DFT results

We ran rev-vdW-DF2 on the neutral nitrogen vacancy (VN) in orthorhombic BN (space group #42) (24-atom cell, B-rich growth conditions) and found that its defect formation enthalpy ΔHf is 5.16 eV.

We ran r2SCAN on the (100) face of tetragonal Cd2S2SeZn (space group #119) (4.1 Å thick film) and found that its CBM depth below vacuum is 3.53 eV.

We ran WC on the (11-20) face of hexagonal GaP (7.7 Å thick film) and found that its surface energy σ is 0.75 J m⁻². As measured, GaP (F-43m) has a surface energy of 0.94 J/m² ((110) face, fracture energy, fracture experiments).

When the (001) face of cubic AlMg (space group #227) (8.5 Å thick film) is calculated with PBEsol (remark: doubtful), the electronic DOS in a window of about ±0.2 eV centered on the Fermi energy is 0.621 states/eV per atom.

We ran SevenNet-0 (machine-learned potential) on a magnesium substitutional on zinc (MgZn) in rhombohedral GaInO4Zn (space group #160) (on 1 of 7 sublattice sites) and found that its substitutional energy is -2.54 eV.

We ran optB86b-vdW on the neutral tungsten vacancy (VW) in hexagonal MoSe4W (space group #187) (24-atom cell, chemical potentials of the pure elements) (remark: doubtful: it includes the strain energy of another functional's geometry) and found that its defect formation enthalpy ΔHf is 4.60 eV.

When the (100) face of tetragonal BaNiS2 (space group #129) (6.6 Å thick film) is calculated with PBE, the theoretical VBM–CBM gap is 0.00 eV.

When a sheet of 3R-NbS2 (space group R3m) (3 layers) is calculated with LDA, the workfunction is 6.37 eV.

We ran r²SCAN+D3(BJ) on a two-dimensional crystal of coccinite (HgI2) (2L) and found that its average nearest-neighbor distance ⟨dNN⟩ is 2.828 angstrom and its average interlayer spacing is 6.362 angstrom.

We ran PBEsol on the (100) face of tetragonal As2Ga5P2Sb (space group #119) (4.0 Å thick film) and found that its CBM depth below vacuum is 3.88 eV.

We ran PBE on a (110) film of Fe (about 8 Å thick, with Ni for the outermost Fe) and found that its workfunction is 4.71 eV.

When the (0001) face of beta-N4Si3 (5.9 Å thick film) is calculated with PBEsol, the CBM depth below vacuum is 3.75 eV. Experiment gives N4Si3 (amorphous) an electron affinity of 2.1 eV.

We ran mBJ on In2GaSb3 (space group Pm) and found that its theoretical VBM–CBM gap is 0.26 eV.

When the (0001) face of hexagonal close-packed Li (15.0 Å thick film) is calculated with PET-OMat-S (machine-learned potential), the surface energy σ is 0.45 J m⁻².

When the (110) face of orthorhombic Si4TiV (space group #22) (6.1 Å thick film) is calculated with LDA, the workfunction is 4.49 eV.

We ran LDA on a silicon substitutional on gallium (SiGa) (next to 1 As and 3 P) in CuPt-ordered AsGa2P (Si doping level: 25%) (remark: doubtful) and found that its net spin magnetic moment per cell is 0.000 μ_B and its maximum site-projected spin moment is 0.000 μ_B.

We ran PBE on the (110) face of cubic CdCu2Zr (space group #225) (9.1 Å thick film) and found that its electronic DOS in a window of about ±0.2 eV centered on the Fermi energy is 0.568 states/eV per atom.

We ran RPBE on Mn substituting for Ti in C14 Laves phase TiFe2 (space group P63/mmc) (25% Mn) (remark: doubtful) and found that its electronic DOS in a window of about ±0.4 eV centered on the Fermi energy is 1.008 states/eV per atom, its spin polarization near EF is -0.71 %, its net spin magnetic moment per cell is 14.13 μ_B and its maximum site-projected spin moment is 3.226 μ_B.

When the (110) surface of Cu (space group Fm-3m) (5.0 Å film) is calculated with PBEsol, the electronic DOS in a window of about ±0.2 eV centered on the Fermi energy is 0.350 states/eV per atom.

We ran PBEsol on a two-dimensional crystal of Se4SnZr and found that its unit-cell parameter a is 3.744 angstrom, its length of lattice vector b is 6.644 angstrom, its average nearest-neighbor distance ⟨dNN⟩ is 2.681 angstrom, its distance between the outermost atomic planes is 3.183 angstrom and its mean interatomic distance between zirconium and its 6 nearest neighbouring atoms is 2.689 angstrom.

We ran r2SCAN on the (100) surface of WRuN (space group P4/nmm) (7.0 Å film) and found that its average nearest-neighbor distance ⟨dNN⟩ is 2.179 angstrom, its slab thickness d between the centres of the outermost atoms is 5.665 angstrom and its smallest interatomic separation is 1.994 angstrom.

We ran r2SCAN on a molybdenum substitutional on hafnium (MoHf) (next to 6 N) in trigonal CHf2N2Nb (space group #156) (on 1 of 8 sublattice sites) and found that its electronic DOS in a window of about ±0.4 eV centered on the Fermi energy is 0.265 states/eV per atom.

When a sheet of Hf2ZrTiS8 (space group C2/m) (1 layer) is calculated with PBE+D3(BJ), the average nearest-neighbor distance ⟨dNN⟩ is 2.495 angstrom, the distance between the outermost atomic planes is 2.980 angstrom, the unit-cell parameter a is 3.571 angstrom and the length of lattice vector b is 12.34 angstrom.

When the (001) surface of Au4Ag (space group C2/m) (12.3 Å film) is calculated with PBEsol, the workfunction is 5.03 eV.

When trigonal Ge2SeSnTe2 (space group #156) is calculated with PET-MAD-S 1.6 (machine-learned potential), the stiffness matrix element C44 is 29.78 GPa, the ν (Hill average) is 0.205, the polycrystalline P-wave velocity is 3.100 km/s, the polycrystalline transverse sound velocity is 1.889 km/s and the ΘD (elastic) is 204.0 K.

When the neutral zinc vacancy (VZn) in C15 HfZn2 (24-atom cell, Hf-rich growth conditions) is calculated with PBE, the defect formation enthalpy ΔHf is 1.37 eV.

When the (100) face of orthorhombic Ni3Sn (space group #59) (4.2 Å thick film) is calculated with MACE-MPA-0 (machine-learned potential), the surface energy σ is 1.26 J m⁻².

When orthorhombic BaO6SrTi2 (space group #38) is calculated with r2SCAN, the enthalpy of formation is -3.45 eV/atom.

When the (100) face of orthorhombic La4N2S3 (space group #58) (10.2 Å thick film) is calculated with PBE (remark: doubtful: the cells may differ in a second way, such as a distortion that only some of them made, so their differences needn't come from the stated change), the IP is 4.26 eV.

We ran PBE on rhombohedral Ag2O6SbTa (space group #148) and found that its enthalpy of formation is -1.46 eV/atom.

We ran r²SCAN+rVV10 on a lead substitutional on indium (PbIn) in trigonal Ga3InS4 (space group #156) (on 1 of 4 sublattice sites) and found that its substitutional energy is 1.98 eV.

We ran rev-vdW-DF2 on a two-dimensional crystal of rhombohedral CaCl2 (space group #166) (2L) and found that its CBM depth below vacuum is 2.71 eV.